Calculated properties

The (112) surface of AlSi2P (space group I-42d) was studied in r2SCAN meta-GGA, where its surface energy equals 0.84 J m-2. Within r2SCAN+rVV10, the (100) face of triclinic Rb2S7Sb4 (space group P-1, triclinic) is found to have a surface energy of 0.23 J m-2. The (101) face of tetragonal Cd3Hg2S4Se (space group I-4m2, tetragonal) was studied in r2SCAN meta-GGA, where its surface energy equals 0.41 J m-2. The (0001) surface of ScInTe2 (space group R-3m) was studied in r2SCAN+rVV10, where its surface energy equals 0.28 J m-2. Within r2SCAN meta-GGA, the (110) surface of LiMn2O4 (space group I41/amd) (remark: perhaps lowered by a distortion) is found to have a surface energy of 0.67 J m-2. The (213) face of tetragonal CoEuGe3 (space group I4mm, tetragonal) was studied in r2SCAN meta-GGA, where its surface energy equals 1.13 J m-2. Within r2SCAN meta-GGA, the (001) face of monoclinic BBrMg2N2 (space group C2/c, monoclinic) is found to have a surface energy of 0.58 J m-2. Within r2SCAN meta-GGA, the (01-1) surface of Hf15SiO32 (space group P1) is found to have a surface energy of 1.33 J m-2. Within r2SCAN meta-GGA, the (10-12) face of hexagonal AlBBaF2O3 (space group P-62c, hexagonal) is found to have a surface energy of 0.74 J m-2. Within r2SCAN meta-GGA, the (301) face of tetragonal Au4MgPd4 (space group I4/mmm, tetragonal) is found to have a surface energy of 1.20 J m-2. Within r2SCAN meta-GGA, the (10-13) face of trigonal Hf2N3Y (space group P-3m1, trigonal) is found to have a surface energy of 1.78 J m-2. Within r2SCAN meta-GGA, the (011) face of orthorhombic B2CoTa2 (space group Immm, orthorhombic) is found to have a surface energy of 3.46 J m-2. Within r2SCAN meta-GGA, the (110) face of orthorhombic K2Se3 (space group Cmc21, orthorhombic) is found to have a surface energy of 0.20 J m-2. The (0001) face of hexagonal Hf5Sb3Zn (space group P63/mcm, hexagonal) was studied in r2SCAN meta-GGA, where its surface energy equals 1.55 J m-2. Within r2SCAN meta-GGA, the (100) face of double perovskite Ba2O6OsSc (remark: may be polar) is found to have a surface energy of 1.29 J m-2. Within r2SCAN meta-GGA, the (211) surface of Mn8Ge (space group I4/mmm) is found to have a surface energy of 1.72 J m-2. The (111) face of orthorhombic CaGeNRu2 (space group Cmcm, orthorhombic) was studied in r2SCAN meta-GGA, where its surface energy equals 1.52 J m-2. Within r2SCAN+rVV10, the (201) face of tetragonal MgMnTe2 (space group P-4m2, tetragonal) is found to have a surface energy of 0.61 J m-2. Within r2SCAN meta-GGA, the (21-30) face of hexagonal HfN6Zr5 (space group P63/mcm, hexagonal) is found to have a surface energy of 2.31 J m-2. Within r2SCAN meta-GGA, the (081) face of orthorhombic B6Mo5 (space group Cmmm, orthorhombic) is found to have a surface energy of 2.39 J m-2. Within r2SCAN meta-GGA, the (101) face of tetragonal Li3PdSr (space group I4mm, tetragonal) is found to have a surface energy of 0.47 J m-2. The (001) face of monoclinic Hf4NbScSi4 (space group Pm, monoclinic) was studied in r2SCAN meta-GGA, where its surface energy equals 2.23 J m-2. The (0001) surface of RaSrNI (space group R-3m) was studied in r2SCAN+rVV10, where its surface energy equals 0.53 J m-2. Within r2SCAN meta-GGA, the (100) face of tetragonal AsFePd5 (space group P4/mmm, tetragonal) is found to have a surface energy of 1.48 J m-2. Within r2SCAN meta-GGA, the (111) face of tetragonal Pd5Ti3 (space group P4/mmm, tetragonal) is found to have a surface energy of 1.79 J m-2. The (10-10) surface of K2HfSi3O9 (space group P63/m) was studied in r2SCAN meta-GGA, where its surface energy equals 0.86 J m-2. Within r2SCAN meta-GGA, the (111) face of tetragonal MnPt6Zr (space group P4/mmm, tetragonal) is found to have a surface energy of 2.12 J m-2. The (0001) face of rhombohedral B2Fe7Sc3 (space group R-3m, rhombohedral) was studied in r2SCAN meta-GGA, where its surface energy equals 2.36 J m-2. Within r2SCAN meta-GGA, the (30-31) face of hexagonal Cl3CsMg (space group P63/mmc, hexagonal) is found to have a surface energy of 0.22 J m-2. The (100) face of B2 OsTi was studied in r2SCAN meta-GGA, where its surface energy equals 3.44 J m-2. Within r2SCAN meta-GGA, the (0001) face of rhombohedral Ba2C6MgN6O6 (space group R-3, rhombohedral) is found to have a surface energy of 0.39 J m-2. Within r2SCAN meta-GGA, the (211) face of cubic Ga4La3Ni4 (space group I-43m, cubic) is found to have a surface energy of 1.25 J m-2.